Simulation summary

According to r2SCAN, a H_i-H_i pair in monoclinic hafnium oxide (P21/c) (charge 0, C1 symmetry, local vibrational mode: the 4th highest of 4, mainly a rattling of the whole H2 molecule) has a harmonic wavenumber of 971 cm-1.
At the DD-PBE0 + transition-state theory with r2SCAN prefactors level, interstitial hydrogen in amorphous indium gallium zinc oxide (In:Ga:Zn = 3:2:1) (simulation cell of 174 atoms, sample ID 4) (remark: a learned potential made the glass; the activation energy is too high, to judge by measurements) shows an activation energy of the defect's diffusivity (charge +1, 100 to 400 °C) of 1.18 eV and a log10 of the diffusivity's Arrhenius prefactor in cm²/s (charge +1, 100 to 400 °C) of -1.8.
At the PBEsol (partly with r2SCAN force constants) + T-matrix and Boltzmann transport level, the Na_Zn defect in ZnInGaO4 (indium gallium zinc oxide) (R3m) (ordered structure, charge state -1, phonon-carrier scattering neglected, defect concentration 1×10²⁰ cm⁻³, directionally averaged) (remark: the same calculation in r2SCAN missed its lab check on dopants that give free carriers; the defect's scattering is probably a little low; the change in the bonds probably reaches beyond the atoms calculated; the real, disordered material conducts heat much less well) shows a lattice thermal conductivity at 300 K (with only the defect's force-constant change) of 20.8 W/(m K).
According to a mean-field microkinetic model on r2SCAN+rVV10//rev-vdW-DF2 (worse than guessing on published processes), thermal ALD of Mo on Mo(110) from MoO2I2, then O2, then NH3 (doses: 10 Pa for 2 s then 100 Pa for 10 s then 100 Pa for 10 s, with 5 s purges) (remark: this model missed its lab check; saturation is unsure, as dense layers rebuild the surface; no growth of Mo, with solid MoO2 favoured; that may be false, as this functional puts deposition too far uphill) has a net Mo growth per cycle (100 °C) of 0.00 atoms/nm², a net Mo growth per cycle (200 °C) of 0.00 atoms/nm², a net Mo growth per cycle (300 °C) of 0.00 atoms/nm² and a net Mo growth per cycle (400 °C) of 0.00 atoms/nm².
At the r2SCAN+rVV10 level, 1,2-ethanedithiol adsorbed on amorphous SiO2 surface with an OH density of 4.1 nm⁻² (1.45 nm² surface unit cell) (remark: one patch of a glass that a learned potential made; the slab has a lower form) shows a change in the cell's dipole moment on adsorption (positive if its positive end points outward) of -0.28 e Å, a zero-point correction to the adsorption energy of 0.03 eV and a harmonic entropy of adsorption (250 °C, 1 bar) of -160 J/(mol K).
According to r2SCAN+rVV10, a single Co adatom on the Ru_0.75In_0.25 top layer of Ru(0001) (remark: not checked against measurements; the slab's magnetism may be an artefact; the added element's arrangement is assumed) has a hopping diffusion barrier in the easiest direction of 0.716 eV and a barrier for exchange with a surface atom of 1.668 eV.
According to optB88-vdW//rev-vdW-DF2, CH2CH(CH)O adsorbed on the Ir (111) facet (remark: the same calculation in rev-vdW-DF2 missed its lab check) has a formation energy (against CH4(g), H2O(g) and H2(g)) of 3.40 eV.
According to r2SCAN on HSE06 geometries, a Ge_Si-H_i pair in Si (silicon) (charge 0, spin 1/2, about C3v symmetry, nucleus: Si with 4 Si at 2.34 to 2.36 Å, 8.15 Å from the atom with the most spin, mean of 3 alike) (remark: this charge is never the stable one; probably depends on the cell's size; the isotropic part lacks core polarization) has an isotropic ²⁹Si hyperfine coupling a of -23.8 MHz and an axial ²⁹Si hyperfine coupling b (A∥ = a + 2b) of -0.76 MHz.